DFT results

According to r2SCAN+rVV10, a neutral arsenic-site vacancy in La2CdZnAs2O2 [P-4m2, no. 115] (32-atom supercell, referenced to the pure elements) (remark: doubtful) has a formation energy E_f of 1.94 eV.